| Formula | Space group | Functional | Cell volume per atom [Å³/atom] |
|---|---|---|---|
| MgZrO3 | I4/mcm | rVV10 | 12.8 |